## dissociation of adsorbed RhCl(CO)2 into adsorbed Rh(CO)2 and Cl on CO-precovered Rh(111) (7.9 CO per nm²), supercell area of 1.01 nm²
rev-vdW-DF2 results
remark: the barrier may be too high, as the path starts above the reactants' lowest state; the layer rearranges into a higher form than its reference, and a lower one may exist
Rh-Cl distance in the transition state (breaking bond): 2.84 Å
magnitude of the transition state's imaginary frequency (rigid slab): 29 cm-1
net Bader charge on the adsorbate in the transition state: -0.01 e
zero-point correction to the forward barrier: -0.02 eV